{"compound": "K2ReH9", "space_group": "P-62m, no. 189", "system": "300 K", "method": "r2SCAN meta-GGA", "third-order force as a percentage of the second-order force for classical thermal displacements": 16, "percent 4-phonon contribution to τ⁻¹ of heat-carrying phonons": 9, "off-diagonal contribution to lattice thermal conductivity in percent": 24}
{"compound": "HgAl2Se4", "space_group": "Fd-3m, no. 227", "system": "300 K", "method": "r2SCAN meta-GGA", "frequency at which the normalised accumulated lattice thermal conductivity reaches 50% [cm^-1]": 32, "frequency at which the normalised accumulated lattice thermal conductivity reaches 90% [cm^-1]": 132}
{"compound": "Ag2SiF6", "space_group": "C2/m, no. 12", "system": "n-type carriers", "method": "r2SCAN + SOC", "Seebeck coefficient (1e+18 cm⁻³ doping, 600 K) [uV/K]": -509, "Seebeck coefficient (1e+19 cm⁻³ doping, 600 K) [uV/K]": -313, "Seebeck coefficient (1e+20 cm⁻³ doping, 600 K) [uV/K]": -135}
{"compound": "Ba3LaScS6", "space_group": "R-3c", "system": "electrons", "method": "r2SCAN + SOC", "Seebeck coefficient (1e+18 cm⁻³ doping, 600 K) [uV/K]": -711, "Seebeck coefficient (1e+19 cm⁻³ doping, 600 K) [uV/K]": -512, "Seebeck coefficient (1e+20 cm⁻³ doping, 600 K) [uV/K]": -313, "Seebeck coefficient (1e+21 cm⁻³ doping, 600 K) [uV/K]": -99}